amorphous oxide of Ga and Zn in the atomic ratio 5:1, Ga atom (bonded to 5 O; 3.87 Å from the defect) at an O vacancy (charge +2; the missing O was bonded to 3 Ga; nearest metals Ga at 1.6 Å, Ga at 2.2 Å, Ga at 2.6 Å, Ga at 3.3 Å and Ga at 3.4 Å)
functional: LAK on r2SCAN geometries
remark: such values missed their lab check; a learned potential made the glass; includes a lasting rearrangement of the glass
quadrupole coupling C_Q of ⁷¹Ga: 19.9 MHz

α-cristobalite SiO2(101) with 4.9 single silanols per nm², reaction O-Hf(NEt2)3* + H → O-Hf(NEt2)2* + HNEt2 (ligand's removal by a hydrogen atom; following O-H* + Hf(NEt2)4 → O-Hf(NEt2)3* + HNEt2; the grafted Hf is bonded to one O and one OH of the surface), 1.63 nm² cell
functional: transition-state theory on r2SCAN+rVV10
remark: not checked against measurements; a lower path may exist
log10 of the rate of crossing the barrier in s⁻¹ (from the gas at 1 Torr, per free site, 100 °C): 1.1
log10 of the rate of crossing the barrier in s⁻¹ (from the gas at 1 Torr, per free site, 200 °C): 1.9
log10 of the rate of crossing the barrier in s⁻¹ (from the gas at 1 Torr, per free site, 300 °C): 2.5
log10 of the rate of crossing the barrier in s⁻¹ (from the gas at 1 Torr, per free site, 400 °C): 2.9
log10 of the rate constant of crossing the barrier in s⁻¹ (from the start of the path, 100 °C): 5.7

overlayer of CO on Al-terminated Ni2Al3(10-11), periodic surface cell of 1.21 square nanometres
functional: r2SCAN+rVV10//rev-vdW-DF2
remark: not checked against measurements; a forced packing, past saturation
mean adsorption energy per adsorbate (negative if bound) (13.2 per nm²): -0.73 eV

HfN (space group Fm-3m), free-standing 0.9 nm thick (100) film, 4 atomic layers, 300 K, current along [011], by projection on atomic spheres
functional: r2SCAN
share of the ballistic conductance (layer 1 from the top, Hf/N): 23.8 %
share of the ballistic conductance (layer 2 from the top, Hf/N): 26.2 %